First-principles data

## ThAu2Sn in Fm-3m
r2SCAN results
V/N: 23.0 Å^3/atom